Computed values

HSE06 on r2SCAN geometries gives crystalline GaSb (F-43m) containing 6.25 Se_Sb impurities per hundred Sb sites (1.1×10²¹ cm⁻³) (non-SOC calculation, ordered array of charge-neutral dopants, undoped r2SCAN+rVV10 cell parameters) (remark: this method missed its lab check) a ΔEBM (pristine host, rigid-band model, equal electron density) of 0.681 eV, a rigid-band electron optical effective mass of the undoped host at equal carrier density of 0.203 m₀ and an unscreened free-carrier plasma energy from rigid filling of the undoped host's conduction bands to the same electron concentration of 2.73 eV.
TASK on r2SCAN geometries predicts that ZnSe (F-43m) with Li replacing 1.56% of the Zn atoms (3.4×10²⁰ cm⁻³) (periodically repeated neutral dopants, lattice constants fixed at the undoped r2SCAN values, no SOC) (remark: the same calculation in HSE06 missed its lab check) has an optical band gap widening of 0.182 eV, a hole effective mass from the plasma frequency of 0.712 m₀ and a Drude plasma frequency of 0.816 eV.